Computed values

C$_3$La$_4$ (I$\bar{4}$3d, cubic)
functional: HSE06
calculated least direct gap: 0.75 eV
calculated band gap with spin-orbit coupling: 0.58 eV

BiCl3 (P63/mmc)
functional: HSE06
calculated least direct gap: 4.54 eV
calculated band gap with spin-orbit coupling: 3.09 eV

La3O4(NO3) (P-1)
functional: HSE06
calculated least direct gap: 3.11 eV

B$_2$Li$_3$N$_4$Y (P$\bar{3}$m1, trigonal)
functional: r2SCAN
calculated least direct gap: 3.44 eV

ordered Ga$_{0.5}$Al$_{0.5}$Sb (I$\bar{4}$2d, tetragonal)
functional: HSE06
calculated least direct gap: 1.50 eV
calculated band gap with spin-orbit coupling: 1.16 eV
density: 4.85 g/cm³
energy above competing phases: 4 meV/atom

CuLa$_3$S$_7$Sn (P6$_3$, hexagonal)
functional: HSE06
calculated least direct gap: 2.89 eV
calculated band gap with spin-orbit coupling: 2.85 eV

Al$_2$Li$_2$S$_3$Se (C2, monoclinic)
functional: HSE06
calculated least direct gap: 4.36 eV
calculated band gap with spin-orbit coupling: 4.33 eV

chalcopyrite Ga$_{0.5}$Al$_{0.5}$As
functional: HSE06
calculated least direct gap: 2.07 eV
calculated band gap with spin-orbit coupling: 1.95 eV